[DFT-HSE06] 9R-barium ruthenate: calculated band-gap energy = 1.4 eV